{"formula": "a-InZnO (In:Zn = 1:1)", "case": "O atom (bonded to 1 In and 3 Zn; 3.43 Å from the defect) at interstitial H (charge +1; as a hydroxyl; nearest metals Zn at 2.5 Å, Zn at 2.5 Å, In at 2.6 Å, Zn at 2.9 Å and Zn at 2.9 Å)", "xc": "HSE06 on r2SCAN geometries", "remark": "such values missed their lab check; a learned potential made the glass", "NQCC C_Q for ¹⁷O [MHz]": 3.31}